According to r2SCAN+rVV10, a surface Ru atom (bonded to 9 Ru, and to C and Cr of the adsorbate; level with the adsorbate-free surface's top heavy atom) beside reacted Cr(CO)6 (split into C4CrO4 (on Ru) and 2 × CO (on Ru)) on Ru(0001) (clean surface) (surface coverage 0.99 nm⁻²) (remark: other products may be lower) has a minimum bond distance r_min(Ru–Ru) of 2.59 Å, a d_max(Ru–Ru) of 2.72 Å, a surface–adsorbate Ru–C bond length of 2.23 Å and a surface–adsorbate Ru–Cr bond length of 2.38 Å.